low-density non-crystalline InGaZnO4 (mass density 4.75 g/cm³), O atom (bonded to 1 In, 1 Ga and 1 Zn; 3.27 Å from the defect) at interstitial H (charge -1; as a hydroxyl; nearest metals Zn at 2.5 Å, In at 2.7 Å, In at 2.7 Å, Ga at 2.9 Å and Ga at 3.6 Å) by HSE06 on r2SCAN geometries (remark: such values missed their lab check; a learned potential made the glass; it may ionize in a larger cell; metals trap two of the electrons, and in HSE06 such forms are almost never as stable as charge +1) → ¹⁷O NMR quadrupolar coupling parameter C_Q -4.07 MHz